First-principles data

compound  system  method  remark  result
pristine Ru(0001)  reaction Ru(tmm)(CO)3 → Ru(tmm)(CO)2* + CO* (Ru(tmm)(CO)3 = tricarbonyl(trimethylenemethane)ruthenium) at a full inhibitor layer of 1-octanethiol (bound by OctSH → C8H17S* + ½ H2; 5.7 per nm²), less one molecule per cell,, in-plane cell area 1.57 nm²  rev-vdW-DF2//r2SCAN+rVV10  not checked against measurements; the inhibitors move aside, over an unknown barrier; the reference layer relaxed to a lower form; the top may be a constrained point on the way into the layer  apparent barrier (transition state vs. separated reactants) 1.05 eV; transition-state energy difference between the inhibited and uninhibited surfaces (inhibited − uninhibited, each at its best site) 4.39 eV
HfO2 (amorphous, 6.7 surface F per nm²)  reaction [C4H9S]* + Ru(tmm)(CO)3 → [C4H9S]Ru(tmm)(CO)2* + CO (Ru(tmm)(CO)3 = tricarbonyl(trimethylenemethane)ruthenium) at a full inhibitor layer of butanethiol (bound by BuSH + F* → C4H9S* + HF; 4.2 per nm²), in-plane cell area 1.19 nm²  rev-vdW-DF2//r2SCAN+rVV10  not checked against measurements; an unconfirmed saddle; one patch of a glass that a learned potential made; the slab has a lower form  apparent barrier (transition state vs. separated reactants) 1.76 eV; ΔE‡ (from the adsorbed state) 2.36 eV
disordered RuO2 layer on Ru(0001), with 3.8 OH per nm² (a model of ruthenium's native oxide)  reaction Zr(NMe2)4 → C8H23N4Zr* + H* (by C-H scission; Zr(NMe2)4 = tetrakis(dimethylamido)zirconium), in-plane cell area 1.57 nm²  optB88-vdW//r2SCAN+rVV10  not checked against measurements; its electronic state is in doubt; one patch of a glass that a learned potential made  reaction energy before product desorption, relative to the separated reactants -3.48 eV
pristine Cu(111)  (cyclopentadienyl)tris(dimethylamido)hafnium adsorbed on a full inhibitor layer of butyltrihydroxysilane (bound by Si(nBu)(OH)3 → SiC4H11O3* + ½ H2; 5.4 per nm²), less one molecule per cell,, in-plane cell area 1.48 nm²  r2SCAN+rVV10  the reference layer relaxed to a lower form  d(Hf_mol···H_inh), shortest 3.18 Å; vertical distance of the precursor's Hf above the undisturbed layer's highest heavy atom 3.6 Å; Bader charge of the adsorbate 0.01 e
wurtzite CoO(0001) with 5.7 bridging OH per nm² (a model of cobalt's native oxide)  reaction C4H9S* + H2O → BuSH + OH* at a full inhibitor layer of butanethiol (bound by BuSH + OH* → C4H9S* + H2O; 5.7 per nm²), 1.40 nm² cell, gas at 10 Pa  transition-state theory on r2SCAN+rVV10  this method missed its lab check on layers' densities and losses; may be too slow, as its settled product isn't used  log10 of the back-reaction rate constant in s⁻¹ at 250 °C 11.7; Arrhenius desorption energy E_des of the gaseous product, T = 250 °C 1.34 eV; log10 A (s⁻¹) for desorption of the gaseous product at 250 °C 18.8; base-10 logarithm of the product desorption rate constant in s⁻¹ at 250 °C 5.9; log10 of the fraction of impinging molecules that react at 250 °C -10.4
amorphous SiO2 with 4.1 OH per nm²  reaction O-H* + RuCpEt(CO)2 → O-Ru(C5H5)(CO)2* + C2H6 (RuCpEt(CO)2 = dicarbonyl(cyclopentadienyl)(ethyl)ruthenium) at a full inhibitor layer of acetic acid (bound by AcOH + OH* → C2H3O2* + H2O; 3.4 per nm²), less one molecule per cell,, 1.45 nm² cell  HSE06-D3(BJ)//r2SCAN+rVV10  not checked against measurements; one patch of a glass that a learned potential made; the slab has a lower form  apparent barrier (transition state vs. separated reactants) 0.93 eV; ΔE‡ (from the adsorbed state) 1.67 eV; transition-state energy difference between the inhibited and uninhibited surfaces (inhibited − uninhibited, each at its best site) 0.87 eV; reaction energy before product desorption, relative to the separated reactants -0.79 eV; ΔE, separated reactants → separated products -0.48 eV
clean TiN(100) surface  reaction Mo(cht)(CO)3 → C10H7MoO3* + H* (by C-H scission, on the surface's metal atoms; Mo(cht)(CO)3 = tricarbonyl(cycloheptatriene)molybdenum) at a full inhibitor layer of ethanol (bound by EtOH → C2H5O* + ½ H2; 6.7 per nm²), less one molecule per cell,, cell footprint 1.78 nm², gas pressure set to 10 Pa  transition-state theory on r2SCAN+rVV10  not checked against measurements; a product has no bond to the surface, and might desorb; assumes that the H is carried off; with estimated vibrations  log10(r_net / s⁻¹) per site at 150 °C, competing reactions neglected -23.6; log10(r_net / s⁻¹) per site at 250 °C, competing reactions neglected -19.7; log10(r_net / s⁻¹) per site at 350 °C, competing reactions neglected -17.0
amorphous WO3 with 4.1 OH per nm² (a model of tungsten's native oxide), carrying the product of O-H* + Ru(dmbd)(CO)3 → O-Ru(CO)3(dmbd·H)*  reaction Ru(CO)3(dmbd·H)* + H2 → Ru(CO)2(dmbd·H)(H2)* + CO, in-plane cell area 1.46 nm²  ωB97M-V//r2SCAN+rVV10  not checked against measurements; one patch of a glass that a learned potential made  reaction energy before product desorption, relative to the separated reactants 0.52 eV; ΔE, separated reactants → separated products 0.74 eV; by-product desorption energy 0.22 eV
amorphous Al2O3 with 7.2 OH/nm²  reaction O-H* + WOCl4 → O-WOCl3* + HCl at a full inhibitor layer of (dimethylamino)trimethylsilane (bound by SiMe3(NMe2) + H* → SiC3H9* + C2H7N; 2.7 per nm²), less one molecule per cell,, cell footprint 1.11 nm², gas pressure set to 10 Pa  transition-state theory on r2SCAN+rVV10  not checked against measurements; one patch of a glass that a learned potential made; the slab has a lower form; with estimated vibrations  Arrhenius activation energy at 400 °C, relative to the adsorbed state 0.55 eV; log10(A / s⁻¹) for the reaction from the adsorbed state at 400 °C 13.2; log10 of the forward rate constant from the adsorbed state (s⁻¹) at 400 °C 9.1; log10 of the back-reaction rate constant in s⁻¹ at 400 °C 7.6; log10 of the fraction of impinging molecules that react at 400 °C 0.0
pristine W(110)  reaction C6H5S* + H2O → PhSH + OH* at a full inhibitor layer of benzenethiol (bound by PhSH → C6H5S* + ½ H2; 2.0 per nm²), in-plane cell area 1.48 nm²  r2SCAN+rVV10  this method missed its lab check on layers' densities and losses  ΔE‡ (from the adsorbed state) 1.05 eV; apparent barrier (transition state vs. separated reactants) 0.71 eV; reaction energy before product desorption, relative to the separated reactants 0.48 eV; ΔE, separated reactants → separated products 3.61 eV; net reaction energy with reactants and products at infinite separation and the surface annealed 3.45 eV; by-product desorption energy 3.13 eV
0.50 ML O/Mo(110) in the (2×1) phase (3-fold hollow sites)  reaction Ru(EtCp)2 → C14H17Ru* + H* (by C-H scission, on the surface's metal atoms; Ru(EtCp)2 = bis(ethylcyclopentadienyl)ruthenium), in-plane cell area 1.12 nm²  rev-vdW-DF2//r2SCAN+rVV10  not checked against measurements  reaction energy before product desorption, relative to the separated reactants -1.03 eV